Calculated properties

compound, theory, remark, index of refraction at 633 nm
amorphous 47.4In₂O₃-25Al₂O₃-27.6ZnO (mol%), r2SCAN with HSE06's shift, a learned potential made the glass, 1.962
amorphous 71.8SnO₂-25.6ZnO-2.6In₂O₃ (mol%), r2SCAN with HSE06's shift, a learned potential made the glass, 2.083
amorphous Si60H33O7 at 2.113 g/cm³, r2SCAN with HSE06's shift, a learned potential made the glass; this method failed a lab check: refractive index, 3.348
amorphous 78ZnO-22MgO (mol%), r2SCAN with HSE06's shift, a learned potential made the glass, 1.981
a-Si₆₄C₁₇N₁₄O₅ (2.610 g/cm3), r2SCAN with HSE06's shift, a learned potential made the glass; this method failed a lab check: refractive index, 3.415
amorphous 65.9SnO₂-22Ga₂O₃-12.2ZnO (mol%), r2SCAN with HSE06's shift, a learned potential made the glass, 2.017
amorphous 36.4In₂O₃-44.3ZnO-6.4Ga₂O₃-12.9SnO₂ (mol%), r2SCAN with HSE06's shift, a learned potential made the glass, 2.103
amorphous 32.5In₂O₃-51.7SnO₂-15.9ZrO₂ (mol%), r2SCAN with HSE06's shift, a learned potential made the glass, 2.108
amorphous 17.3Ga₂O₃-34.7SnO₂-16Al₂O₃-32ZnO (mol%), r2SCAN with HSE06's shift, a learned potential made the glass, 1.921
a-Si₈₈H₁₂ (2.144 g/cm3), r2SCAN with HSE06's shift, a learned potential made the glass; this method failed a lab check: refractive index, 4.060
amorphous 69.8ZnO-26GeO₂-4.2Ga₂O₃ (mol%), r2SCAN with HSE06's shift, a learned potential made the glass, 1.906
a-Si₅₂N₂₅C₂₃ (2.590 g/cm3), r2SCAN with HSE06's shift, a learned potential made the glass; this method failed a lab check: refractive index, 2.748
amorphous Sn53Zn23In18Ga6 oxide, r2SCAN with HSE06's shift, a learned potential made the glass, 2.085
amorphous 28.1Ga₂O₃-56.1ZnO-15.8In₂O₃ (mol%), r2SCAN with HSE06's shift, a learned potential made the glass, 1.988
amorphous 80Al₂O₃-20La₂O₃ (mol%), r2SCAN with HSE06's shift, a learned potential made the glass, 1.758
amorphous In77Sn17Ga6 oxide, r2SCAN with HSE06's shift, a learned potential made the glass, 2.132
amorphous 80SnO₂-20GeO₂ (mol%), r2SCAN with HSE06's shift, a learned potential made the glass, 2.042
amorphous 90.5In₂O₃-9.5SiO₂ (mol%), r2SCAN with HSE06's shift, a learned potential made the glass, 2.117
amorphous Sn50In36Al14 oxide, r2SCAN with HSE06's shift, a learned potential made the glass, 2.052
amorphous Si81La14Al5 oxynitride with 56% N, r2SCAN with HSE06's shift, a learned potential made the glass, 1.912
amorphous 78.8ZnO-15.2In₂O₃-6.1Al₂O₃ (mol%), r2SCAN with HSE06's shift, a learned potential made the glass, 2.056
amorphous 58SnO₂-42ZnO (mol%), r2SCAN with HSE06's shift, a learned potential made the glass, 2.092
amorphous 95Al₂O₃-5La₂O₃ (mol%), r2SCAN with HSE06's shift, a learned potential made the glass, 1.693
amorphous Si70N24O6 at 2.441 g/cm³, r2SCAN with HSE06's shift, a learned potential made the glass; this method failed a lab check: refractive index, 3.232